DFT results

acid hydrolysis of the Si–N bond in the silicon nitride cluster model Si(NHSiH3)2F-NHSiH3 by H3O⁺ in aqueous solution, associative attack at 1 molar etchant, with 3 more water molecules included explicitly
functional: LC-ωPBE-D3(BJ)/SMD//B3LYP-D4
remark: this method missed its lab check
Gibbs energy of the reactant complex relative to the separated reactants (25 °C): 35.1 kJ/mol
Gibbs energy of the first transition state relative to the separated reactants (Si-O forms, 25 °C): 50.2 kJ/mol
Gibbs energy of the first intermediate relative to the separated reactants (adduct, 25 °C): 26.1 kJ/mol
Gibbs energy of the second transition state relative to the separated reactants (H transfer, 25 °C): 36.9 kJ/mol
Gibbs energy of the second intermediate relative to the separated reactants (adduct, 25 °C): 25.3 kJ/mol
Gibbs energy of the third transition state relative to the separated reactants (H transfer, 25 °C): 35.9 kJ/mol